- La$_2$NiZnS$_6$ (R$\bar{3}$, No. 148), under biaxial strain of +2% in the (0001) plane: DFT-PBE (0001) out-of-plane strain -2.317 %
- Ga$_4$C (R$\bar{3}$m, No. 166), under biaxial strain of +0.5% in the (0001) plane: DFT-r2SCAN (0001) out-of-plane strain -0.231 %
- ordered Mg$_{0.625}$Zn$_{0.375}$O (R3m, No. 160), under biaxial strain of -0.75% in the (0001) plane: DFT-PBEsol (0001) out-of-plane strain 0.408 %
- V$_2$CoNiSi$_8$ (R3m, No. 160), under biaxial strain of +1% in the (0001) plane: DFT-PBE (0001) out-of-plane strain -0.526 %
- TiV3O6 (R3), +0.5% biaxial strain in the (0001) plane: DFT-PBEsol (0001) out-of-plane strain -0.467 %
- HfSiC$_2$ (P6$_3$mc, No. 186), under biaxial strain of -1.5% in the (0001) plane: DFT-PBEsol (0001) out-of-plane strain 1.368 %
- MgFeO$_2$ (R$\bar{3}$m, No. 166), under biaxial strain of +0.8% in the (0001) plane: DFT-PBEsol (0001) out-of-plane strain -0.631 %
- ordered MoS$_{0.5}$Se$_{1.5}$ (P$\bar{6}$m2, No. 187), under biaxial strain of +0.75% in the (0001) plane: PBE+D3(BJ) (0001) out-of-plane strain -0.293 %